First-principles data

formula; space group; system; functional; remark; result
lithium niobite (LiNbO2); -; Ca on the Nb site (CaNb), substitution level 1/8; DFT (r2SCAN); -; "total spin magnetic moment of the cell 2.938 Bohr magnetons; maximum atom-resolved spin moment 0.427 Bohr magnetons"
alpha-nickel(II) sulfide; P63/mmc; P on the S site (PS), 16.7% P-doped, under -1.5% (0001) epitaxial strain; DFT (LDA); -; DOS near E_F (about ±0.4 eV) 0.589 states/eV per atom
Zn3PdRh2; P4/mmm; (110) surface, slab thickness = 8.4 Å; DFT-PBEsol; doubtful; DOS near E_F (about ±0.2 eV) 0.576 states/eV per atom
Y6CSe5; C2/m; (010) surface, 17.8 Å film; r2SCAN+SOC; doubtful: it includes the strain energy of another functional's geometry; specific surface energy 0.87 J m⁻²
Al5Rh4Nb; P4/mmm; -; hybrid DFT (HSE06); -; DOS near E_F (about ±0.2 eV) 0.229 states/eV per atom
Pt3W; P63/mmc; Ta on the W site (TaW), substitution level 1/6; HISS; -; DOS near E_F (about ±0.4 eV) 0.348 states/eV per atom
Pt2Cu3; P4/mmm; Fe substituting for Cu (site 2 of 4), 8.33% Fe; DFT (r2SCAN); -; "DOS near E_F (about ±0.4 eV) 0.521 states/eV per atom; electron spin polarization in an energy window around E_F -6.15 %; total spin magnetic moment of the cell 4.191 Bohr magnetons; maximum atom-resolved spin moment 3.507 Bohr magnetons"
ordered Sn0.1Si0.9; I-4; Al on the Sn site (AlSn), substitution level 1/4; GFN1-xTB (tight binding); -; "computed width of the largest electronic gap close to E_F 0.337 eV; computed energy separation between the highest filled and lowest empty states 0.000 eV"